In5AlAs2Sb4 in P3m1 by MACE-MPA-0 (machine-learned potential) -> lowest optical-branch frequency at the BZ center (negative for an imaginary mode) 22.44 1/cm
Sn₃S₂Se₄ in Cm, under biaxial strain of +1.5% in the (001) plane by PET-OMat-S+D3(BJ) (machine-learned potential) -> lowest optical-branch frequency at the BZ center (negative for an imaginary mode) 56.67 1/cm
Ta₂Se₃ in P2₁/m, (100)-plane biaxial strain: +2.4%, cell clamped out of plane by PBEsol -> lowest optical-branch frequency at the BZ center (negative for an imaginary mode) 69.67 1/cm
Hf3Ru2Cu in P4/mmm by SevenNet-l3i5 (machine-learned potential) -> lowest optical-branch frequency at the BZ center (negative for an imaginary mode) 40.52 1/cm